## tetragonal strontium titanium oxide (space group No. 140), vanadium at the titanium position, total spin moment of 0 μB in the +1 charge state and 1 μB in the 0 charge state
r2SCAN results
remark: depends on the cell's size; may include a distortion of the host itself; this method missed its lab check
(0/+1) level relative to the valence band maximum: 1.69 eV
(0/+1) level's depth below the conduction band minimum: 0.61 eV